First-principles data

MgO24Pt3S6 (R3)
functional: r2SCAN shifted to the HSE06 gap
n∞: 1.97
electronic part of the relative permittivity (εel): 3.89
index of refraction at 589 nm: 2.27
long-wavelength birefringence: 0.014
refractive-index anisotropy at 589 nm: 0.066
direct absorption onset at α = 1 μm⁻¹: 2.17 eV

NaVO2(IO3)2·H2O (P21)
functional: r2SCAN+rVV10 shifted to the HSE06 gap
n∞: 1.98
electronic part of the relative permittivity (εel): 3.93
index of refraction at 589 nm: 2.04
long-wavelength birefringence: 0.126
refractive-index anisotropy at 589 nm: 0.142
Abbe no.: 24

AuKS3 (C2/c)
functional: r2SCAN+rVV10 shifted to the HSE06 gap
n∞: 2.33
electronic part of the relative permittivity (εel): 5.41
index of refraction at 589 nm: 2.50
long-wavelength birefringence: 0.457
refractive-index anisotropy at 589 nm: 0.581
Abbe no.: 8.6

GaMo4S4Te4 (F-43m)
functional: r2SCAN shifted to the HSE06 gap
n∞: 3.40
electronic part of the relative permittivity (εel): 11.5
index of refraction at 589 nm: 3.85
direct absorption onset at α = 1 μm⁻¹: 1.07 eV
computed absorption edge offset above Eg: 0.22 eV
direct absorption onset at α = 10 μm⁻¹: 2.40 eV

CuHgMnSe4Sn (I-4)
functional: r2SCAN+rVV10 shifted to the HSE06 gap
n∞: 4.58
electronic part of the relative permittivity (εel): 20.9
index of refraction at 589 nm: 3.09
long-wavelength birefringence: 2.071
refractive-index anisotropy at 589 nm: 0.438
direct absorption onset at α = 1 μm⁻¹: 0.51 eV

As5Co5V4 (I-4)
functional: r2SCAN shifted to the HSE06 gap
n∞: 4.29
electronic part of the relative permittivity (εel): 18.4
index of refraction at 589 nm: 5.93
long-wavelength birefringence: 0.012
refractive-index anisotropy at 589 nm: 0.122
direct absorption onset at α = 1 μm⁻¹: 1.94 eV

F6MgMnV (P42nm)
functional: r2SCAN+U shifted to the HSE06 gap
n∞: 1.48
electronic part of the relative permittivity (εel): 2.20
index of refraction at 589 nm: 1.49
long-wavelength birefringence: 0.023
refractive-index anisotropy at 589 nm: 0.024
Abbe no.: 67

nickel niobate (P-1)
functional: r2SCAN+U shifted to the HSE06 gap
n∞: 2.13
electronic part of the relative permittivity (εel): 4.55
index of refraction at 589 nm: 2.19
long-wavelength birefringence: 0.097
refractive-index anisotropy at 589 nm: 0.108
Abbe no.: 27